First-principles data

formula	symmetry	case	theory	ionization potential [eV]
Ni6Fe2O9	R-3	(2-1-16) face	r2SCAN meta-GGA	5.00